First-principles data

Compound & Symmetry & System & Theory & Remark & Specific surface energy [J m-2] & observed \\
\hline
Zn$_{2}$CdO$_{3}$(100) & Cmc2$_{1}$ & 5.1 Å thick film & r²SCAN+D4 & doubtful: it includes the strain energy of another functional's geometry & 1.19 & - \\
Ti2MoAl & Fm-3m & (110) surface, 4.4 Å film & PBE & doubtful: it includes the strain energy of another functional's geometry & 2.08 & - \\
Cd$_{2}$V$_{2}$O$_{7}$(110) & C2/m & 10.9 Å thick film & rSCAN & doubtful: it includes the strain energy of another functional's geometry & 0.53 & - \\
bcc V(110) & - & 12.6 Å thick film & PET-OMAD-S (machine-learned potential) & - & 2.44 & V (bcc, Im-3m): mean surface energy 2.5 J/m² \\
bcc Fe(110) & Im-3m & 5.9 Å thick film & PET-OMat-S (machine-learned potential) & - & 2.59 & Fe (Im-3m): mean surface energy 2 J/m² (rounded value) \\
alpha-ScHO$_{2}$(010) & Pnma & 4.9 Å thick film & LDA & doubtful: it includes the strain energy of another functional's geometry & 1.72 & - \\
WGeSi(110) & I4mm & 6.9 Å thick film & LDA & doubtful: it includes the strain energy of another functional's geometry & 2.28 & - \\
MoSi2-type Au$_{2}$Al(001) & I4/mmm & 13.1 Å thick film & LDA & doubtful: it includes the strain energy of another functional's geometry & 1.68 & - \\